Calculated properties

LAK on r²SCAN geometries run on low-density a-InGaZnO4 (ρ = 4.75 g/cm³), Ga atom (bonded to 4 O; 2.68 Å from the defect) at interstitial H (charge +1; as a hydroxyl; nearest metals Ga at 2.5 Å, Ga at 2.7 Å, In at 2.8 Å, Ga at 3.3 Å and Ga at 3.9 Å) (remark: such values missed their lab check; a learned potential made the glass; includes a lasting rearrangement of the glass) finished: quadrupole coupling C_Q of ⁷¹Ga = -26.6 MHz